Simulation summary

Task: estimate the HSE06@PBE result for PbHgS2 [No. 160].
Answer: calculated band gap 1.3 eV

Q: What does PBEsol give for TaNbP2 [No. 187]?
A: The DOS within ~0.4 eV of E_F is 0.233 states/eV per atom.

Task: estimate the PBEsol result for TiAlC2 [No. 123].
Answer: DOS within ~0.2 eV of E_F 0.518 states/eV per atom and mean magnitude of the group velocity on the Fermi surface 4.281 10⁵ m/s

Q: What does PBE give for CaZrC4 [No. 2]?
A: The density of states at the Fermi energy is 0.251 states/eV per atom.

Task: estimate the PBE+D3(BJ) result for 1T-nickel ditelluride (+1% (0001) biaxial strain).
Answer: DOS within ~0.2 eV of E_F 0.524 states/eV per atom, mean magnitude of the group velocity on the Fermi surface 6.157 10⁵ m/s, strain energy E_s 1.970 meV per atom and ⟨σ_∥⟩ (tension positive) 1.360 GPa

Q: What does PBEsol give for ScTaO4 [Cmc21] (at 6 GPa)?
A: The calculated band gap is 3.8 eV.

Task: estimate the PBE0@PBE result for Na2TaNbO6 [P4/mmm].
Answer: calculated band gap 4.2 eV

Task: estimate the PBE result for cubic palladium diselenide.
Answer: wavenumber of the lowest-lying optical phonon at the Brillouin zone centre (negative if imaginary) 68.25 cm-1

As measured, Sm (phase not stated) has an ordered moment of 0.15 μB (for Sm, cubic sites, total moment (4f plus conduction), form factor extrapolated to zero angle, neutron diffraction).
Task: estimate the PBEsol result for hexagonal close-packed samarium.
Answer: DOS within ~0.2 eV of E_F 7.880 states/eV per atom, mean magnitude of the group velocity on the Fermi surface 0.661 10⁵ m/s, spin polarization ratio near the Fermi energy 82.51 % and largest on-site spin moment 5.701 μ_B

Task: estimate the rev-vdW-DF2 result for BaSnO2 [No. 99] (remark: without LO-TO splitting).
Answer: highest optical phonon frequency at Γ 316 cm-1

Task: estimate the PBE+D3(BJ) result for Hf2TaS5Se [No. 8] (+3% (001) biaxial strain).
Answer: cell length a 13.61 Å, unit-cell parameter b 3.615 Å, c 8.358 Å, density 6.558 g/cm3, mean nearest-neighbor separation 2.513 Å and min. Ta–1NN distance 2.458 Å

Task: estimate the optB86b-vdW result for TiWN2 [No. 123].
Answer: V/N 10 Å³ per atom

Q: What does PBEsol give for RuCoAl2 [No. 123]?
A: The DOS within ~0.2 eV of E_F is 0.588 states/eV per atom and the mean magnitude of the group velocity on the Fermi surface is 3.833 10⁵ m/s.

Task: estimate the PBE+U result for Gd3Ni7BP [No. 194].
Answer: net magnetization 1.8 Bohr magnetons per atom

Q: What does rVV10 give for γ-indium monoselenide?
A: The wavenumber of the lowest-lying optical phonon at the Brillouin zone centre (negative if imaginary) is 37.55 cm-1.

Experimentally, Si0.5Ge0.5 (alloy, amorphous) has an optical gap of 1.45 eV (film, hydrogenated a-Si,Ge:H, about 50 at.% Ge, glow discharge, Tauc plot).
Q: What does PBEsol give for SiGe [No. 51] (+1.2% (100) biaxial strain)?
A: The calculated band gap is 0.2 eV.